Computed values

[r²SCAN] Sc2AgAl2 (P4/mbm, No. 127): real part of the relative permittivity at 633 nm = -0.94, imaginary part of the dielectric function at 633 nm = 18
[r²SCAN] Bi(IO3)3 (P2_1/c, No. 14): avg. Bader vol. (Bi) = 16.7 Å^3, avg. Bader vol. (I) = 16.6 Å^3, avg. Bader vol. (O) = 15.2 Å^3
[r²SCAN] Ca2Pd3AgSn4 (P-4m2, No. 115), Mössbauer signal from 119Sn nuclei: mean IS (vs. CaSnO3 or SnO2) = 1.83 mm/s
[r2SCAN+U] DyFeGe2O7 (C2/m): energy separation to the next valence band of the same spin = 0.00 eV